When a substrate-free ZrO2 film 6 cation layers thick, cut parallel to the (101) plane of the tetragonal P42/nmc crystal (indexed on a 3.6 × 3.6 × 5.2 Å cell, with 2 H2O taken up on each face, doped with 1 Ge for Zr per 45 Å² cell, dopants in the second cation layer) is calculated with r2SCAN on r2SCAN+rVV10 geometries (remark: the same calculation in r2SCAN+rVV10 missed its lab check), the segregation energy from the film's middle (negative if favorable) is -0.268 eV per Ge. We ran r2SCAN on r2SCAN+rVV10 geometries on a free-standing (111) film of 6 cation layers cut from monoclinic (P21/c) Hf0.5Zr0.5O2 (Hf and Zr in alternate planes, bare, doped with 1 Ge for Hf per 49 Å² cell, dopants in the outermost cation layer) (remark: the same calculation in r2SCAN+rVV10 missed its lab check; includes a lasting rearrangement of the host) and found that its segregation energy from the film's middle (negative if favorable) is -0.918 eV per Ge.